Computed values

Within GGA-PBEsol, ScAl4P5 (I-4) is found to have a shear modulus (Hill average) of 28.29 GPa, a Young's modulus (Hill average) of 76.07 GPa, an elastic constant C11 of 111.5 GPa, an elastic constant C12 of 62.46 GPa and an elastic constant C13 of 68.61 GPa.
Within PET-OMAD-S (machine-learned potential), ordered GaAs$_{0.5}$Sb$_{0.5}$ (R-3m, No. 166) is found to have a shear modulus (Hill average) of 22.49 GPa, a Young's modulus (Hill average) of 60.51 GPa, an elastic constant C11 of 103.7 GPa, an elastic constant C12 of 45.96 GPa, an elastic constant C13 of 52.10 GPa and an elastic constant C33 of 81.44 GPa.
Within r²SCAN, RuAlO$_{4}$ (P2$_{1}$/c, No. 14) (remark: doubtful) is found to have a shear modulus (Hill average) of 109.3 GPa, a Young's modulus (Hill average) of 282.9 GPa, a Poisson's ratio (Hill average) of 0.293, a longitudinal speed of sound in a polycrystal of 8.325 km/s, a transverse speed of sound in a polycrystal of 4.500 km/s and an elastic Debye temperature of 697.7 K.
Within PET-OMat-S (machine-learned potential), ordered CdS$_{0.75}$Te$_{0.25}$ (P-4m2, No. 115) is found to have a shear modulus (Hill average) of 15.74 GPa, a Young's modulus (Hill average) of 42.54 GPa, an elastic constant C11 of 76.01 GPa, an elastic constant C12 of 27.15 GPa, an elastic constant C13 of 41.02 GPa and an elastic constant C33 of 59.20 GPa.
Within LDA, KNaZnTe2 (I-4m2) is found to have a shear modulus (Hill average) of 8.99 GPa, a Young's modulus (Hill average) of 24.07 GPa, an elastic constant C11 of 48.57 GPa, an elastic constant C12 of 14.94 GPa and an elastic constant C13 of 13.25 GPa.
Within MACE-MPA-0 (machine-learned potential), Sr2SnSe3 (P-3m1) is found to have a shear modulus (Hill average) of 25.67 GPa, a Young's modulus (Hill average) of 64.08 GPa, an elastic constant C11 of 75.97 GPa, an elastic constant C12 of 22.21 GPa, an elastic constant C13 of 30.38 GPa and an elastic constant C33 of 63.79 GPa.
Within PET-OMat-S (machine-learned potential), Ta$_{3}$VPd$_{4}$ (I4mm, No. 107) is found to have a shear modulus (Hill average) of 48.38 GPa, a Young's modulus (Hill average) of 133.7 GPa, a highest zone-centre vibration of the computed cell of 215.3 cm⁻¹, an energy of mixing from TaPd and VPd in the P4/nmm structure of 12.36 meV/atom, a Poisson's ratio (Hill average) of 0.382 and a longitudinal speed of sound in a polycrystal of 4.399 km/s.
ZnSc$_{2}$GeO$_{6}$ (P-3m1, No. 164) was studied in rVV10, where its shear modulus (Hill average) equals 22.04 GPa, its Young's modulus (Hill average) equals 61.76 GPa, its elastic constant C11 equals 167.8 GPa, its elastic constant C12 equals 144.2 GPa, its elastic constant C13 equals 69.91 GPa and its elastic constant C33 equals 106.3 GPa.
Sn$_{2}$Ge$_{4}$Si$_{3}$C$_{3}$ (Cm, No. 8) was studied in PET-OMat-S (machine-learned potential), where its shear modulus (Hill average) equals 46.28 GPa, its Young's modulus (Hill average) equals 117.2 GPa, its highest zone-centre vibration of the computed cell equals 581.1 cm⁻¹, its energy of mixing from Ge2SiC and Sn2SiC in the P3m1 structure equals 9.451 meV/atom, its Poisson's ratio (Hill average) equals 0.266 and its Vickers hardness (empirical estimate) equals 6.989 GPa.
Within MACE-MPA-0 (machine-learned potential), Hf$_{3}$NbC$_{2}$N$_{2}$ (P4mm, No. 99) is found to have a shear modulus (Hill average) of 153.0 GPa, a Young's modulus (Hill average) of 386.6 GPa, an elastic constant C11 of 495.9 GPa, an elastic constant C12 of 200.8 GPa, an elastic constant C13 of 147.3 GPa and an elastic constant C33 of 473.9 GPa.
ordered Mg$_{0.75}$Cd$_{0.25}$O (Pmmm, No. 47) was studied in PET-OMAD-S (machine-learned potential), where its shear modulus (Hill average) equals 89.27 GPa, its Young's modulus (Hill average) equals 224.3 GPa, its Poisson's ratio (Hill average) equals 0.256, its longitudinal speed of sound in a polycrystal equals 7.415 km/s, its transverse speed of sound in a polycrystal equals 4.244 km/s and its elastic Debye temperature equals 642.3 K.
Within PET-OMat-S (machine-learned potential), Hf$_{2}$VC (P6$_{3}$/mmc, No. 194) is found to have a shear modulus (Hill average) of 64.02 GPa, a Young's modulus (Hill average) of 162.0 GPa, an elastic constant C11 of 233.8 GPa, an elastic constant C12 of 91.87 GPa, an elastic constant C13 of 54.42 GPa and an elastic constant C33 of 181.8 GPa.
Ag$_{7}$Al (Fm-3m, No. 225) was studied in EAM (force field), where its shear modulus (Hill average) equals 30.27 GPa, its Young's modulus (Hill average) equals 82.41 GPa, its elastic constant C11 equals 121.0 GPa, its elastic constant C12 equals 87.87 GPa, its elastic constant C44 equals 45.30 GPa and its Poisson's ratio (Hill average) equals 0.361.
Within MACE-MPA-0 (machine-learned potential), Co$_{3}$IrPt$_{8}$ (C2/m, No. 12) is found to have a shear modulus (Hill average) of 95.10 GPa, a Young's modulus (Hill average) of 254.2 GPa, a highest zone-centre vibration of the computed cell of 197.6 cm⁻¹, an energy of mixing from IrPt2 and CoPt2 in the Immm structure of -4.729 meV/atom, a Poisson's ratio (Hill average) of 0.337 and a longitudinal speed of sound in a polycrystal of 4.587 km/s.
Cs2SnTeO6 (R3) was studied in SevenNet-l3i5 (machine-learned potential), where its shear modulus (Hill average) equals 21.29 GPa, its Young's modulus (Hill average) equals 53.40 GPa, its elastic constant C11 equals 120.5 GPa, its elastic constant C12 equals 55.73 GPa, its elastic constant C13 equals 18.08 GPa and its elastic constant C33 equals 22.96 GPa.
InGa$_{5}$BAs$_{7}$ (R3m, No. 160) was studied in PET-OMAD-S+D3(BJ) (machine-learned potential), where its shear modulus (Hill average) equals 35.51 GPa, its Young's modulus (Hill average) equals 91.62 GPa, its elastic constant C11 equals 122.3 GPa, its elastic constant C12 equals 48.46 GPa, its elastic constant C13 equals 40.33 GPa and its elastic constant C33 equals 153.3 GPa.
Within PET-OMat-S (machine-learned potential), NiZnSi (Imma, No. 74) is found to have a shear modulus (Hill average) of 52.08 GPa, a Young's modulus (Hill average) of 136.3 GPa, a Poisson's ratio (Hill average) of 0.308, a longitudinal speed of sound in a polycrystal of 5.646 km/s, a transverse speed of sound in a polycrystal of 2.971 km/s and an elastic Debye temperature of 407.7 K.
Within PET-OMAD-S (machine-learned potential), CsNaS (R-3m) is found to have a shear modulus (Hill average) of 6.79 GPa, a Young's modulus (Hill average) of 17.30 GPa, an elastic constant C11 of 26.24 GPa, an elastic constant C12 of 9.47 GPa, an elastic constant C13 of 11.02 GPa and an elastic constant C33 of 11.38 GPa.
Within r²SCAN, silver selenide (Ag$_{2}$Se) (Pnma, No. 62) is found to have a shear modulus (Hill average) of 15.52 GPa, a Young's modulus (Hill average) of 43.12 GPa, an energy relative to the P212121 structure of 9.60 meV/atom, a Poisson's ratio (Hill average) of 0.389, a longitudinal speed of sound in a polycrystal of 3.266 km/s and a transverse speed of sound in a polycrystal of 1.393 km/s.
In$_{4}$I$_{2}$BrCl (Cm, No. 8) was studied in GGA-PBEsol, where its shear modulus (Hill average) equals 6.45 GPa, its Young's modulus (Hill average) equals 16.88 GPa, its highest zone-centre vibration of the computed cell equals 198.1 cm⁻¹, its energy of mixing from In2IBr and In2ICl in the P-1 structure equals 1.464 meV/atom, its Poisson's ratio (Hill average) equals 0.308 and its longitudinal speed of sound in a polycrystal equals 2.256 km/s.
Li$_{2}$Ba$_{2}$ZrSe$_{5}$ (C2/m, No. 12) was studied in PET-OMat-S (machine-learned potential), where its shear modulus (Hill average) equals 17.87 GPa, its Young's modulus (Hill average) equals 45.46 GPa, its highest zone-centre vibration of the computed cell equals 382.3 cm⁻¹, its Poisson's ratio (Hill average) equals 0.272, its longitudinal speed of sound in a polycrystal equals 3.465 km/s and its transverse speed of sound in a polycrystal equals 1.938 km/s.
Within PET-OMAD-S (machine-learned potential), B$_{3}$PAsSb (Cm, No. 8) is found to have a shear modulus (Hill average) of 98.12 GPa, a Young's modulus (Hill average) of 236.8 GPa, a Poisson's ratio (Hill average) of 0.207, a Vickers hardness (empirical estimate) of 14.82 GPa, a longitudinal speed of sound in a polycrystal of 7.210 km/s and a transverse speed of sound in a polycrystal of 4.384 km/s.
Within PET-OMat-S (machine-learned potential), ordered Ta$_{0.6}$Nb$_{0.4}$ (R-3m, No. 166) is found to have a shear modulus (Hill average) of 24.82 GPa, a Young's modulus (Hill average) of 71.15 GPa, an elastic constant C11 of 206.7 GPa, an elastic constant C12 of 157.6 GPa, an elastic constant C13 of 166.5 GPa and an elastic constant C33 of 210.3 GPa.
CsNa$_{2}$Sc$_{3}$Se$_{6}$ (Cm, No. 8) was studied in PET-OMat-S (machine-learned potential), where its shear modulus (Hill average) equals 17.90 GPa, its Young's modulus (Hill average) equals 46.50 GPa, its Poisson's ratio (Hill average) equals 0.299, its longitudinal speed of sound in a polycrystal equals 3.892 km/s, its transverse speed of sound in a polycrystal equals 2.085 km/s and its elastic Debye temperature equals 232.6 K.
Au$_{2}$HgSiS$_{2}$Se$_{2}$ (C2, No. 5) was studied in GGA-PBEsol, where its shear modulus (Hill average) equals 9.46 GPa, its Young's modulus (Hill average) equals 24.19 GPa, its Poisson's ratio (Hill average) equals 0.278, its longitudinal speed of sound in a polycrystal equals 2.037 km/s and its transverse speed of sound in a polycrystal equals 1.129 km/s.
Within PET-MAD-S 1.6+D3(BJ) (machine-learned potential), InSbCl$_{6}$ (P312, No. 149) is found to have a shear modulus (Hill average) of 5.09 GPa, a Young's modulus (Hill average) of 13.40 GPa, an elastic constant C11 of 30.96 GPa, an elastic constant C12 of 15.72 GPa, an elastic constant C13 of 1.78 GPa and an elastic constant C33 of 17.93 GPa.
InAl$_{3}$AsSb$_{3}$ (Pm, No. 6) was studied in GGA-PBEsol, where its shear modulus (Hill average) equals 28.02 GPa, its Young's modulus (Hill average) equals 71.62 GPa, its Poisson's ratio (Hill average) equals 0.278, its Vickers hardness (empirical estimate) equals 4.231 GPa, its longitudinal speed of sound in a polycrystal equals 4.457 km/s and its transverse speed of sound in a polycrystal equals 2.471 km/s.
Within PET-OMat-S (machine-learned potential), InGa5AlSb7 (R3m) is found to have a shear modulus (Hill average) of 25.81 GPa, a Young's modulus (Hill average) of 64.44 GPa, an elastic constant C11 of 80.42 GPa, an elastic constant C12 of 25.34 GPa, an elastic constant C13 of 20.97 GPa and an elastic constant C33 of 88.91 GPa.
Within GFN1-xTB (tight binding), ordered InP$_{0.6}$As$_{0.4}$ (Imm2, No. 44) is found to have a shear modulus (Hill average) of 20.68 GPa, a Young's modulus (Hill average) of 55.78 GPa, a Poisson's ratio (Hill average) of 0.348, a Vickers hardness (empirical estimate) of 3.123 GPa, a longitudinal speed of sound in a polycrystal of 4.215 km/s and a transverse speed of sound in a polycrystal of 2.033 km/s.
SrMg6InGa (P4mm) was studied in PET-OMat-S (machine-learned potential), where its shear modulus (Hill average) equals 16.61 GPa, its Young's modulus (Hill average) equals 43.02 GPa, its highest zone-centre vibration of the computed cell equals 239.2 cm⁻¹, its energy of mixing from SrMg6Ga2 and SrMg6In2 in the P4/mmm structure equals 3.537 meV/atom, its Poisson's ratio (Hill average) equals 0.295 and its longitudinal speed of sound in a polycrystal equals 4.304 km/s.
Within SevenNet-l3i5 (machine-learned potential), MgCdSn$_{2}$Sb$_{4}$ (I-4, No. 82) is found to have a shear modulus (Hill average) of 8.91 GPa, a Young's modulus (Hill average) of 24.80 GPa, an elastic constant C11 of 46.80 GPa, an elastic constant C12 of 34.00 GPa, an elastic constant C13 of 33.25 GPa and an elastic constant C33 of 47.05 GPa.
Within PET-OMAD-S+D3(BJ) (machine-learned potential), Ag$_{2}$CdGeTe$_{4}$ (I-42m, No. 121) is found to have a shear modulus (Hill average) of 15.27 GPa, a Young's modulus (Hill average) of 41.58 GPa, an elastic constant C11 of 62.12 GPa, an elastic constant C12 of 44.10 GPa, an elastic constant C13 of 43.83 GPa and an elastic constant C33 of 62.97 GPa.